Compound & Space group & Method & Result \\
\hline
CsYGeI6 & P312 & r²SCAN+rVV10 & number of electrons in occupied 5p states per I atom 5.3; occupied I 5p band centre relative to the VBM -1.48 eV \\
Co$_3$Ni$_2$Ir$_4$ & C2/m & r2SCAN meta-GGA & number of electrons in occupied 3d states per Co atom 7.6; cobalt 3d band centre (filled states only, Fermi level at zero) -2.88 eV; number of electrons in occupied 3d states per Ni atom 8.7; nickel 3d band centre (filled states only, Fermi level at zero) -2.28 eV; number of electrons in occupied 5d states per Ir atom 8.0; iridium 5d band centre (filled states only, Fermi level at zero) -3.84 eV \\
CdTh(AsO$_4$)$_2$ & I$\bar{4}$m2 & r2SCAN meta-GGA & number of electrons in occupied 4s states per As atom 0.5; occupied As 4s band centre relative to the VBM -7.90 eV; number of electrons in occupied 4p states per As atom 1.1; occupied As 4p band centre relative to the VBM -4.17 eV; number of electrons in occupied 2p states per O atom 4.9; occupied O 2p band centre relative to the VBM -1.88 eV \\
Ba$_2$SrTe$_2$ & P4/mbm & r²SCAN+rVV10 & number of electrons in occupied 5p states per Ba atom 6.0; barium 5p band centre (filled states only, Fermi level at zero) -14.90 eV; number of electrons in occupied 5s states per Te atom 1.9; tellurium 5s band centre (filled states only, Fermi level at zero) -11.93 eV; number of electrons in occupied 5p states per Te atom 5.4; tellurium 5p band centre (filled states only, Fermi level at zero) -3.66 eV \\
RbKYb$_2$P$_2$ & P4mm & r²SCAN+rVV10 & number of electrons in occupied 4p states per Rb atom 5.9; occupied Rb 4p band centre relative to the VBM -13.36 eV; number of electrons in occupied 3p states per K atom 6.0; occupied K 3p band centre relative to the VBM -16.29 eV; number of electrons in occupied 5d states per Yb atom 1.6; number of electrons in occupied 4f states per Yb atom 13.8 \\
ZrTiCu$_2$ & Fm$\bar{3}$m & r2SCAN meta-GGA & number of electrons in occupied 4d states per Zr atom 3.4; zirconium 4d band centre (filled states only, Fermi level at zero) -2.14 eV; number of electrons in occupied 3d states per Ti atom 2.9; titanium 3d band centre (filled states only, Fermi level at zero) -1.52 eV; number of electrons in occupied 3d states per Cu atom 9.6; copper 3d band centre (filled states only, Fermi level at zero) -3.39 eV \\
La$_2$Rh$_8$As & Amm2 & r2SCAN meta-GGA & number of electrons in occupied 4s states per As atom 1.5; arsenic 4s band centre (filled states only, Fermi level at zero) -12.17 eV; number of electrons in occupied 4p states per As atom 3.4; arsenic 4p band centre (filled states only, Fermi level at zero) -4.53 eV \\
C10H10Cl6N2Os & Ibam & r²SCAN+rVV10 & number of electrons in occupied 2p states per N atom 2.8; occupied N 2p band centre relative to the VBM -7.81 eV; number of electrons in occupied 1s states per H atom 0.6; occupied H 1s band centre relative to the VBM -7.50 eV; number of electrons in occupied 5d states per Os atom 6.0; occupied Os 5d band centre relative to the VBM -3.42 eV \\
BaBiBSe$_4$ & P2$_1$/m & r²SCAN+rVV10 & number of electrons in occupied 4p states per Se atom 4.6; occupied Se 4p band centre relative to the VBM -2.29 eV \\
Sc$_2$ZnSi & P2$_1$/m & r2SCAN meta-GGA & number of electrons in occupied 3d states per Sc atom 1.9; scandium 3d band centre (filled states only, Fermi level at zero) -1.47 eV; number of electrons in occupied 3d states per Zn atom 9.9; zinc 3d band centre (filled states only, Fermi level at zero) -7.34 eV; number of electrons in occupied 3p states per Si atom 3.7; silicon 3p band centre (filled states only, Fermi level at zero) -2.56 eV \\
Ba$_3$Sr$_4$Ca$_4$ & C2/m & r2SCAN meta-GGA & number of electrons in occupied 5p states per Ba atom 6.0; barium 5p band centre (filled states only, Fermi level at zero) -14.50 eV \\
SrCa2Ga2Si2 & Immm & r2SCAN meta-GGA & number of electrons in occupied 4s states per Ga atom 1.2; gallium 4s band centre (filled states only, Fermi level at zero) -7.03 eV; number of electrons in occupied 4p states per Ga atom 2.7; gallium 4p band centre (filled states only, Fermi level at zero) -2.83 eV; number of electrons in occupied 3p states per Si atom 3.7; silicon 3p band centre (filled states only, Fermi level at zero) -2.17 eV \\
ScZr$_9$In$_2$ & P4/mmm & r2SCAN meta-GGA & number of electrons in occupied 5p states per In atom 2.5; indium 5p band centre (filled states only, Fermi level at zero) -2.30 eV \\
RaCo(SO$_4$)$_2$ & P$\bar{1}$ & r²SCAN+U & number of electrons in occupied 3d states per Co atom 7.2; occupied Co 3d band centre relative to the VBM -2.22 eV; number of electrons in occupied 3p states per S atom 1.2; occupied S 3p band centre relative to the VBM -6.74 eV; number of electrons in occupied 2p states per O atom 5.0; occupied O 2p band centre relative to the VBM -3.53 eV \\
Pd$_{12}$In$_3$Sn & P4/mmm & r2SCAN meta-GGA & number of electrons in occupied 5s states per Sn atom 1.4; tin 5s band centre (filled states only, Fermi level at zero) -7.58 eV; number of electrons in occupied 5p states per Sn atom 2.3; tin 5p band centre (filled states only, Fermi level at zero) -4.20 eV \\
Y$_3$Cu$_4$Zn$_4$ & Immm & r2SCAN meta-GGA & number of electrons in occupied 4d states per Y atom 2.4; yttrium 4d band centre (filled states only, Fermi level at zero) -2.24 eV; number of electrons in occupied 3d states per Cu atom 9.7; copper 3d band centre (filled states only, Fermi level at zero) -3.35 eV; number of electrons in occupied 3d states per Zn atom 10; zinc 3d band centre (filled states only, Fermi level at zero) -7.43 eV \\
BaZn$_2$GaSn & I4mm & r2SCAN meta-GGA & number of electrons in occupied 5p states per Ba atom 6.0; barium 5p band centre (filled states only, Fermi level at zero) -13.51 eV; number of electrons in occupied 3d states per Zn atom 10; zinc 3d band centre (filled states only, Fermi level at zero) -7.37 eV; number of electrons in occupied 4s states per Ga atom 1.5; gallium 4s band centre (filled states only, Fermi level at zero) -6.19 eV \\
NdPtGa & Pnma & r2SCAN meta-GGA & number of electrons in occupied 5d states per Nd atom 2.2; neodymium 5d band centre (filled states only, Fermi level at zero) -2.70 eV; number of electrons in occupied 5d states per Pt atom 8.9; platinum 5d band centre (filled states only, Fermi level at zero) -3.55 eV; number of electrons in occupied 4s states per Ga atom 1.2; gallium 4s band centre (filled states only, Fermi level at zero) -6.62 eV \\
Tb2Co3Ge5 & Ibam & r2SCAN meta-GGA & number of electrons in occupied 5d states per Tb atom 2.3; terbium 5d band centre (filled states only, Fermi level at zero) -3.01 eV; number of electrons in occupied 3d states per Co atom 8.0; cobalt 3d band centre (filled states only, Fermi level at zero) -1.72 eV; number of electrons in occupied 4s states per Ge atom 1.4; germanium 4s band centre (filled states only, Fermi level at zero) -9.03 eV \\
NaInCl$_2$F$_2$ & P2/c & r2SCAN meta-GGA & number of electrons in occupied 2p states per F atom 5.7; occupied F 2p band centre relative to the VBM -2.18 eV \\
Zr$_2$Cu$_2$In & Cmmm & r2SCAN meta-GGA & number of electrons in occupied 5p states per In atom 2.5; indium 5p band centre (filled states only, Fermi level at zero) -2.55 eV \\
In$_2$Zr$_2$TiS$_6$ & C2/m & r2SCAN meta-GGA & number of electrons in occupied 3p states per S atom 4.6; sulfur 3p band centre (filled states only, Fermi level at zero) -4.11 eV \\
AuTe₂I & Pmma & r²SCAN+rVV10 & number of electrons in occupied 5d states per Au atom 9.5; gold 5d band centre (filled states only, Fermi level at zero) -5.02 eV; number of electrons in occupied 5s states per Te atom 1.9; tellurium 5s band centre (filled states only, Fermi level at zero) -12.06 eV; number of electrons in occupied 5p states per Te atom 3.9; tellurium 5p band centre (filled states only, Fermi level at zero) -3.91 eV \\
Ti$_3$Sb & I4/mcm & r2SCAN meta-GGA & number of electrons in occupied 3d states per Ti atom 3.0; titanium 3d band centre (filled states only, Fermi level at zero) -1.26 eV; number of electrons in occupied 5s states per Sb atom 1.5; antimony 5s band centre (filled states only, Fermi level at zero) -10.34 eV; number of electrons in occupied 5p states per Sb atom 3.8; antimony 5p band centre (filled states only, Fermi level at zero) -3.76 eV \\
CaAu6Zn6 & Immm & r2SCAN meta-GGA & number of electrons in occupied 5d states per Au atom 9.8; gold 5d band centre (filled states only, Fermi level at zero) -4.81 eV; number of electrons in occupied 3d states per Zn atom 10; zinc 3d band centre (filled states only, Fermi level at zero) -7.84 eV \\
La$_3$RhPt$_2$In$_3$ & P$\bar{6}$2m & r2SCAN meta-GGA & number of electrons in occupied 5d states per La atom 2.1; lanthanum 5d band centre (filled states only, Fermi level at zero) -2.53 eV; number of electrons in occupied 4f states per La atom 0.2; lanthanum 4f band centre (filled states only, Fermi level at zero) -1.89 eV; number of electrons in occupied 4d states per Rh atom 8.4; rhodium 4d band centre (filled states only, Fermi level at zero) -2.10 eV \\
SmIr$_3$B$_2$ & P6/mmm & r2SCAN meta-GGA & number of electrons in occupied 5d states per Sm atom 2.2; samarium 5d band centre (filled states only, Fermi level at zero) -3.37 eV; number of electrons in occupied 5d states per Ir atom 7.8; iridium 5d band centre (filled states only, Fermi level at zero) -3.69 eV; number of electrons in occupied 2p states per B atom 2.5; boron 2p band centre (filled states only, Fermi level at zero) -5.00 eV \\
C6H14N2O10 & P-1 & r²SCAN+rVV10 & number of electrons in occupied 2p states per C atom 2.6; occupied C 2p band centre relative to the VBM -5.28 eV; number of electrons in occupied 1s states per H atom 0.5; occupied H 1s band centre relative to the VBM -5.88 eV; number of electrons in occupied 2p states per O atom 4.6; occupied O 2p band centre relative to the VBM -3.61 eV \\
NbFe$_4$Cu & F$\bar{4}$3m & r2SCAN meta-GGA & number of electrons in occupied 4d states per Nb atom 4.4; niobium 4d band centre (filled states only, Fermi level at zero) -2.54 eV; number of electrons in occupied 3d states per Fe atom 6.8; iron 3d band centre (filled states only, Fermi level at zero) -2.42 eV; number of electrons in occupied 3d states per Cu atom 9.7; copper 3d band centre (filled states only, Fermi level at zero) -2.94 eV \\
Pd$_7$AgGa$_2$ & I4/mmm & r2SCAN meta-GGA & number of electrons in occupied 4d states per Pd atom 9.4; palladium 4d band centre (filled states only, Fermi level at zero) -2.42 eV; number of electrons in occupied 4d states per Ag atom 9.8; silver 4d band centre (filled states only, Fermi level at zero) -4.19 eV; number of electrons in occupied 4s states per Ga atom 1.2; gallium 4s band centre (filled states only, Fermi level at zero) -6.89 eV \\
Cs2Ca2P6O18·2H2O & P21/c & r2SCAN meta-GGA & number of electrons in occupied 2p states per O atom 5.1; occupied O 2p band centre relative to the VBM -2.57 eV \\
C$_{14}$H$_{26}$AuF$_6$N$_{10}$Ni$_2$O$_4$P & P$\bar{1}$ & r²SCAN+rVV10 & number of electrons in occupied 3p states per P atom 0.8; occupied P 3p band centre relative to the VBM -9.41 eV; number of electrons in occupied 2p states per O atom 4.7; occupied O 2p band centre relative to the VBM -4.40 eV; number of electrons in occupied 2p states per N atom 3.8; occupied N 2p band centre relative to the VBM -5.40 eV \\